PBEsol run on ordered Sn0.25Si0.25Ge0.5 (space group I-42d, tetragonal) (remark: without LO-TO splitting) finished: highest zone-center phonon = 390 cm-1
MACE-MPA-0 (machine-learned potential) run on PdCoSi2 (space group Pmn2_1, orthorhombic) (remark: without LO-TO splitting) finished: highest zone-center phonon = 378 cm-1
PBE+D3(BJ) run on In2O2ClBr (space group Pmm2), +1.5% shear strain between [100] and [001] (remark: without LO-TO splitting) finished: highest zone-center phonon = 604 cm-1
PBE run on GeSSe, 2D form, -2.4% in-plane uniaxial strain perpendicular to the shortest lattice vector (remark: without LO-TO splitting) finished: highest zone-center phonon = 358 cm-1